First-principles data

| crystal | case | theory | remark | d$_{min}$(Ru–Al) [Å] | Ru-Al bond length (max) [Å] | minimum bond distance r$_{min}$(Ru–Ru) [Å] | longest Ru-Ru bond distance [Å] | Ru–Cl bond length to the adsorbate [Å] |
|---|---|---|---|---|---|---|---|---|
| bare RuAl(110) | surface Ru atom (bonded to 6 Al and 4 Ru, and to Cl of the adsorbate; level with the adsorbate-free surface's top heavy atom; one of 2 alike) beside reacted ClF3 (split into Cl (on Al and Ru), F (on Al and Ru) and 2 × F (on Al)), coverage 1.00 per nm² | r²SCAN+rVV10 | other products may be lower | 2.48 | 2.72 | 2.76 | 3.23 | 2.53 |